Within PET-OMAD-S (machine-learned potential), Cu2PdSn4 (C2/m) is found to have a G_VRH of 30.06 GPa, an aggregate Young's modulus Y (VRH) of 80.66 GPa, a ν_VRH of 0.342, a polycrystalline longitudinal sound velocity of 3.808 km/s, a polycrystalline transverse sound velocity of 1.868 km/s and an elastic Debye temperature θD of 232.0 K.
Within r2SCAN, cobalt metaphosphate (P-31m) (in the CoAs2O6 lattice) is found to have a bulk modulus of 102 GPa.
Cu5SnPb (P4/mmm) was studied in PBEsol+D3 (remark: doubtful: it includes the strain energy of another functional's geometry), where its enthalpy of formation equals 0.17 eV/atom.
Within BLYP, Zr6Zn7 (R-3m) is found to have a density of states within about 0.4 eV of the Fermi energy of 0.926 states/eV per atom.